DFT results

PBEsol on r²SCAN+rVV10 geometries run on rutile TiO2–SnO2 with (101) superlattice ordering, 3 then 1 cation planes per repeat, zero-stress cell, Pc (No. 7), axes as in ideal rutile (remark: not checked against measurements; the rutile cell can't hold a distortion that may lower it) finished: mean Z*_aa(Ti) = 5.77 e, ⟨Z*_bb⟩ of Ti = 5.86 e, avg. Ti Born effective charge (BEC, cc component) = 6.71 e, mean Z*_aa(Sn) = 4.53 e, ⟨Z*_bb⟩ of Sn = 4.42 e, avg. Sn Born effective charge (BEC, cc component) = 5.89 e